{"formula": "CHOH coadsorbed with EtCp on Ru(10-15) (EtCp preadsorbed at 1.8 nm⁻²)", "case": "1.69 nm² cell", "xc": "optB88-vdW//rev-vdW-DF2", "remark": "the same calculation in rev-vdW-DF2 missed its lab check on clean surfaces; the clean surface's cell may differ in width", "change in adsorption energy from the clean surface (positive if weaker) [eV]": -0.09}